DFT results

LaAlH6 (R-3m); DFT-r2SCAN; energy to give off H2 0.46 eV per molecule; mass that the first step gives off as H2 1.76 %
K2AlH5 (No. 123); DFT-r2SCAN; energy to give off H2 0.89 eV per molecule; mass that the first step gives off as H2 0.91 %